Simulation summary

| formula | symmetry | case | functional | remark | result |
|---|---|---|---|---|---|
| polar orthorhombic (Pca21) HfO2 with Ga on 9.38% of the cation sites and V on 9.38% of the cation sites | - | stress-free, one quasi-random Hf26Ga3V3O64 cell | r2SCAN+rVV10 | not checked against measurements | calculated band gap (counting any defect levels) 2.03 eV |
| Ti2AlN | P63/mmc | vacancy-mediated Be diffusion, substitutional on the Al site, paired with V_Al | RPBE on r2SCAN geometries | not checked against measurements | vacancy–solute binding energy, positive for attraction -0.04 eV |
| α-cristobalite SiO2(101) with 4.9 Si-H per nm² | - | O atom (in HO2; bonded to H and O; donating an H bond to O) of reacted O3 (split into OH (with H from the slab, on Si) and HO2 (with H from the slab, on Si)), coverage 0.61 per nm² | HSE06 ΔSCF on r2SCAN+rVV10 geometries | its lab check passed, but had no case like this; other products may be lower; less sure, as electrons probably drifted into a level that the hole pulls down | EB(O 1s) (adsorbate-free surface E_vac = 0, calibrated to one experimental line) 539.40 eV; ΔEB(O 1s) relative to the substrate line 1.77 eV |
| clean Ge(100)-p(2×2) with buckled dimers | - | C atom (in C2H6N; bonded to 3 H and N; one of 2 alike) of the adsorbed product of the step Hf(NMe2)3* → Hf(NMe2)2* + NMe2* (earlier: Hf(NMe2)4 dissociates at its bond to NMe2), surface concentration Γ = 0.78 nm⁻² | r2SCAN ΔSCF on r2SCAN+rVV10 geometries | its lab check passed, but had no case like this; the product may have lower forms | EB(C 1s) (adsorbate-free surface E_vac = 0, calibrated to one experimental line) 290.15 eV |
| a-In–Ga–Zn–O with cation ratio In:Ga:Zn = 3:2:1 | - | mean spectrum of 64 random O atoms, 1 eV-broadened spectrum of the pristine material, energy-calibrated to the exp. ZnO peak | LAK with a full core hole on r2SCAN geometries | such values missed their lab check; a learned potential made the glass | O K-edge onset energy (σ = 0.25 Mb) 531.80 eV; E_centroid (O K-edge XAS, 528–548 eV) 538.48 eV; energy position E_max of the only O K-edge XAS maximum 534.0 eV |
| clean Mo(110) | - | Si atom (bonded to 2 H and 2 N, and to 4 Mo of the surface) of intact adsorbed SiH2(NHtBu)2, surface concentration Γ = 0.65 nm⁻² | PBEsol ΔSCF on r2SCAN+rVV10 geometries | its lab check passed, but had no case like this; at best metastable, as a reacted form is lower | Si 2p3/2 BE (vs. EF, one-point calibration to experiment) 100.78 eV |
| the reaction NiCp(NO)(g) + Si2H6(g) → NiSi2(s) + 1/3 CpH(g) + 2/3 C2H2(g) + HCN(g) + CO(g) + 10/3 H2(g) | - | - | CCSD(T) with measured sublimation enthalpies and rev-vdW-DF2's formation energy of the solid | - | heat of reaction at 298 K (ΔH) -1.05 eV |
| amorphous InGaZnO4 cooled from the melt at 3 K/ps | - | O atom (bonded to 2 In and 1 Ga; 3.13 Å from the defect) at interstitial H (charge +1; as a hydroxyl; nearest metals In at 2.6 Å, In at 2.6 Å, In at 2.6 Å, Zn at 2.7 Å and Zn at 3.0 Å) | r2SCAN meta-GGA | not checked against measurements; a learned potential made the glass; without the cell's charged background, about 0.2 eV higher per unit of positive charge; with the core hole its sign may differ | initial-state O 1s binding energy relative to the average for oxygen in the defect-free film 0.01 eV; change in the atom's initial-state O 1s binding energy on introducing the defect 0.24 eV |
| zinc blende Al0.67Sc0.33N with Si on 2.08% of the cation sites and C on 2.08% of the anion sites | - | stress-free, one quasi-random Al31Sc16SiCN47 cell | DFT-LDA | not checked against measurements | relative energy with respect to the wurtzite phase 99.9 meV per formula unit |
| clean m-HfO2(-111) | - | surface O atom (bonded to 2 Hf, and to Nb of the adsorbate; 0.2 Å above the adsorbate-free surface's top heavy atom) beside reacted NbCl5 (split into Cl4Nb (on Hf and O) and Cl (on Hf)), surface concentration Γ = 0.76 nm⁻² | r2SCAN ΔSCF on r2SCAN+rVV10 geometries | its lab check passed, but had no case like this; other products may be lower | EB(O 1s) (adsorbate-free surface E_vac = 0, calibrated to one experimental line) 536.15 eV; ΔEB(O 1s) relative to the substrate line 0.66 eV; O 1s XPS shift due to initial-state effects, measured from the substrate's own peak 0.96 eV; core-hole screening contribution to the O 1s BE shift relative to the substrate signal -0.30 eV |
| h-boron nitride | P63/mmc | antisite B on the N sublattice, at the measured lattice, charge +1, spin 1/2, about C1 symmetry, nucleus: B with 2 N at 1.44 to 1.45 Å and 1 B at 1.69 Å, 1.69 Å from the atom with the most spin | HSE06 hybrid DFT | the state is in doubt; in a test radical the isotropic part was over 25% off the all-electron value | A(¹¹B) principal value (smallest in magnitude) -2.24 MHz; middle ¹¹B hyperfine tensor eigenvalue (ordered by magnitude) -8.88 MHz; boron-11 HFC principal value (largest in magnitude) -10.9 MHz; part of the ¹¹B hyperfine constant a_iso due to core-electron spin polarization -0.31 MHz |
| hafnium nitride (HfN) | Fm-3m | Fe replacing Hf at the metal-centered coherent twin boundary (cations on the twin plane), (111), | r2SCAN meta-GGA | - | net atomic charge of Fe from Bader analysis, site nearest the fault plane 0.84 e; d_min(Fe–X) at the site nearest the fault plane, X = any neighboring atom 2.35 angstrom; Bader charge on Fe in the bulk-like region far from the fault 0.96 e; nearest-neighbor distance of Fe far from the fault 2.266 angstrom; relaxation volume at a bulk-like site far from the fault plane -2.2 Å³ |